Simulation summary

GaN(10-10) with all top-layer Ga and N atoms singly terminated by NH2 and H, respectively, etch step *Ga + *NH2 + HF(g) + HF(g) → *Ga-F + HF(g) + NH3(g) (HF turning NH2 into NH3, with a second HF as the proton's relay), 0.99 nm² cell by r2SCAN+rVV10 (remark: the saddle covers only a later part of the step; the saddle covers only part of the step) → zero-point correction to the activation barrier (from the start of the path) 0.02 eV, zero-point energy correction to the TS energy with respect to the isolated reactants 0.21 eV
clean distorted cubic TaN(100) surface with an adsorbed Re_4 cluster by GGA-PBEsol (remark: a soft, vacancy-free slab, unlike the real crystal; the same calculation in r2SCAN+rVV10 missed its lab check; reactions weren't searched for, so a lower one may exist) → energy difference E(surface bonds broken) − E(lowest intact form) -1.33 eV
amorphous In-Zn oxide (In:Zn = 5:1), O atom (bonded to 4 In; 2.89 Å from the defect) at interstitial H (charge -1; as H on metal; nearest metals In at 1.7 Å, In at 2.5 Å, In at 3.1 Å, In at 3.3 Å and In at 3.4 Å) by HSE06 on r2SCAN geometries (remark: such values missed their lab check; a learned potential made the glass; usually not the lowest form at this charge; includes a lasting rearrangement of the glass) → ¹⁷O QCC (C_Q) 3.79 MHz
cubic Al (Fm-3m, no. 225), S bound to a monovacancy, S next to 9 Al by r²SCAN → net Bader charge of sulfur -1.77 e, S Bader volume 22.9 Å³
amorphous In-Ga-Zn-O (In:Ga:Zn = 10:1:1), O atom (bonded to 3 In and 1 Zn at 1.98 to 2.22 Å), defect-free, quenched sample 7 by HSE06 on r2SCAN geometries (remark: such values missed their lab check; a learned potential made the glass) → ¹⁷O QCC (C_Q) 1.13 MHz
S-covered Ag(111) at a coverage of 1.2 S atoms/nm², starting from the clean surface, 0.86 nm² cell by r2SCAN+rVV10 → ⟨q_Bader⟩ before modification, surface Ag sites taking up 1 added S -0.02 e, mean atoms-in-molecules (AIM) Bader charge after the modification for surface Ag having 1 added S in its coordination shell 0.11 e, mean d(Ag–Ag) of intact back bonds, pre-modification, surface Ag receiving 1 added S 2.881 Å, post-modification average Ag–Ag back-bond distance (unbroken bonds) at surface Ag sites with 1 added S 2.919 Å
amorphous In-Ga-Zn-O (In:Ga:Zn = 3:1:1), O atom (bonded to 2 In and 1 Ga; 2.55 Å from the defect) at an O vacancy holding two H (charge 0; as two H on metals; the missing O was bonded to 3 In and 1 Zn; nearest metals In at 2.1 Å, In at 2.1 Å, Zn at 2.3 Å, In at 2.5 Å and Zn at 2.9 Å) by r²SCAN (remark: not checked against measurements; a learned potential made the glass; with the core hole its sign may differ) → ΔE_B(O 1s, initial state) with respect to the pristine-film O average -0.18 eV, O 1s BE shift (initial state only, same atom, defective minus pristine) -0.16 eV
intermediate of the gas-phase silylation Pt(CH3)2(cod) + Si2Cl6 → Pt(SiCl3)(CH3)(cod) + SiCl3CH3, singlet, whose only reacting bonds are the old Pt-C and the new Pt-Si; cod: 1,5-cyclooctadiene by ωB97M-V//ωB97X-D3(BJ) (remark: not checked against measurements) → enthalpy at 298 K with respect to the infinitely separated reactants -85.5 kJ/mol
cubic Nb3Al (Pm-3n, no. 223), anti-site disordering, long-range order parameter 0.75, where 1 is ordered and 0 random, atoms at rest, averaged over directions by PBEsol + Kubo-Greenwood (remark: not checked against measurements) → ρ_res 83.0 μΩ cm
near-interfacial O_i defect in an a-HfO2/a-InGaZn4O7 stack, 0.1 Å into the amorphous HfO2 from interface 2, bonded to 1 O at charge +2, bonded to 2 Hf + 1 In at charge -2 by HSE06 (remark: one site in one model; this method missed its lab check) → effective correlation energy U_eff at charge state +1 0.77 eV
orthorhombic Ni2Si (Pnma, no. 62), Cu dissolved, rich limits set by the pure elements or spontaneous vacancies, ignoring other compounds by r²SCAN (remark: not checked against measurements) → Ni-rich equilibrium activation enthalpy of interstitial diffusion, with its most stable site as the zero of energy 4.35 eV, Si-rich equilibrium activation enthalpy of interstitial diffusion, with its most stable site as the zero of energy 4.20 eV
HCl-mediated Al–N bond scission in the AlN model cluster Al(OH)F(H2O)-NHAl(OH)2(H2O) in water, 3 further explicit waters, etchant at 1 mol/L, its parts already together, a path on which the metal first binds the new group by PBE0-D3(BJ)/SMD//B3LYP-D4 (remark: this method missed its lab check; includes the metal's uptake of water; the metal may hold too few waters; forms with a further bridge, which can be much lower, were left out) → ΔG of the reactant complex vs. separated reactants (25 °C) -53.4 kJ/mol, G_rel of the 1st TS (forming Al–Cl bond, 25 °C, zero at separated reactants) -6.4 kJ/mol, G_rel of the intermediate after coordination of a new non-water ligand to the metal and before bond cleavage (25 °C, reference: separated reactants) -31.7 kJ/mol, Gibbs free energy of TS2 (Al–N bond cleavage with H transfer) relative to the separated reactants at 25 °C 31.0 kJ/mol, Gibbs free energy change from the separated reactants to the product complex at 25 °C -75.4 kJ/mol